Simulation summary

Crystal; Case; Method; Length of the breaking Mo-O bond in the transition state [Å]; TS imaginary mode frequency with a frozen slab (absolute value) [cm^-1]; Bader charge on the adsorbate in the transition state (net) [e]; Zero-point vibrational energy correction to the forward reaction barrier [eV]
reaction MoO2(acac)* → MoO(acac)* + O* on Mo(321); acac: acetylacetonate; rev-vdW-DF2; 2.62; 139; -2.73; -0.02